trilayer of hcp Ru(0001), an N-terminated B1 TiN(111) film 15 atomic planes thick, and hcp Ru(0001), listed bottom to top, layers named in order from the bottom, domain matching 9:7:9 in surface cells, strain within 1.6%, close-packed rows offset in azimuth by 19° then 19° relative to the preceding layer by RPBE (remark: the same calculation in r2SCAN missed its lab check; an idealized interface) -> W_ad between the TiN and the upper Ru 1.83 J m-2
a-InGaZnO (In:Ga:Zn = 1:4:1), O atom (bonded to 2 In and 2 Ga; 2.46 Å from the defect) at an O vacancy (charge 0; the missing O was bonded to 1 In and 2 Ga; nearest metals Ga at 1.3 Å, Ga at 1.7 Å, In at 2.5 Å, Ga at 3.1 Å and Ga at 3.4 Å) by HSE06 on r2SCAN geometries (remark: such values missed their lab check; a learned potential made the glass) -> ¹⁷O quadrupolar coupling constant C_Q -2.68 MHz
B2 RhAl (Pm-3m), r2SCAN structure by PBEsol -> Sharvin conductance per unit area through the (001) plane 0.480 ×10¹⁵ S/m², Sharvin conductance per unit area through the (110) plane 0.422 ×10¹⁵ S/m², Sharvin conductance per unit area through the (111) plane 0.429 ×10¹⁵ S/m²
electron-attachment-induced cleavage of vapor-phase FeCl2(CO)2 into neutral FeCl(CO)2 and the atomic chlorine anion by PBE0-D3(BJ)//ωB97X-D3(BJ) (remark: not checked against measurements; a ground state's spin is unsure) -> 0 K thermochemical threshold energy -0.24 eV